Simulation summary

Formula & Symmetry & Method & Result \\
\hline
NdNiB5O10 & P2_1/c & r2SCAN+U & me* (DOS) 15 m0; conduction band effective density of states Nc at room temperature 1.5e+21 cm⁻³; ΔE to next CB (same spin) 0.00 eV; absolute energy difference between the majority- and minority-spin conduction band edges 2.41 eV; effective mass (holes) 10 m0; hole density-of-states effective mass 9.2 m0 \\
Cu2Sn2Cl7 & C2/m & r2SCAN+rVV10 & me* (DOS) 8.0 m0; conduction band effective density of states Nc at room temperature 5.7e+20 cm⁻³; ΔE to next CB (same spin) 2.39 eV; effective mass (holes) 2.7 m0; hole density-of-states effective mass 2.7 m0; effective density of states for holes at room temperature 1.1e+20 cm⁻³ \\
Li2FeWO6 & P1 & r2SCAN+U & me* (DOS) 3.1 m0; conduction band effective density of states Nc at room temperature 1.4e+20 cm⁻³; ΔE to next CB (same spin) 1.50 eV; effective mass (holes) 2.7 m0; hole density-of-states effective mass 3.2 m0; effective density of states for holes at room temperature 1.5e+20 cm⁻³ \\
LaWN3 & Ama2 & DFT (r2SCAN) & me* (DOS) 0.53 m0; conduction band effective density of states Nc at room temperature 9.6e+18 cm⁻³; gap to the next-higher conduction band 1.25 eV; effective mass (holes) 1.2 m0; hole density-of-states effective mass 4.6 m0; effective density of states for holes at room temperature 2.5e+20 cm⁻³ \\
K9Y3Si12O32F2 & P-1 & DFT (r2SCAN) & me* (DOS) 0.53 m0; conduction band effective density of states Nc at room temperature 9.6e+18 cm⁻³; gap to the next-higher conduction band 1.14 eV; effective mass (holes) 14 m0; hole density-of-states effective mass 13 m0; effective density of states for holes at room temperature 1.1e+21 cm⁻³ \\
NaSr2IO6 & P2_1/c & DFT (r2SCAN) & me* (DOS) 0.64 m0; conduction band effective density of states Nc at room temperature 1.3e+19 cm⁻³; gap to the next-higher conduction band 0.87 eV; effective mass (holes) 10 m0; hole density-of-states effective mass 14 m0; effective density of states for holes at room temperature 1.3e+21 cm⁻³ \\
K2Na2TeS & P4mm & r2SCAN+rVV10 & me* (DOS) 0.29 m0; conduction band effective density of states Nc at room temperature 3.9e+18 cm⁻³; gap to the next-higher conduction band 1.43 eV; effective mass (holes) 1.3 m0; hole density-of-states effective mass 10 m0; effective density of states for holes at room temperature 8.2e+20 cm⁻³ \\
La2MgTiO6 & C2/m & DFT (r2SCAN) & me* (DOS) 3.3 m0; conduction band effective density of states Nc at room temperature 1.5e+20 cm⁻³; gap to the next-higher conduction band 0.20 eV; effective mass (holes) 2.0 m0; hole density-of-states effective mass 2.8 m0; effective density of states for holes at room temperature 1.2e+20 cm⁻³ \\